Compound	Space group	Functional	Formation energy [eV atom⁻¹]
orthorhombic TaRuN2	Pmma	optB86b-vdW	-0.5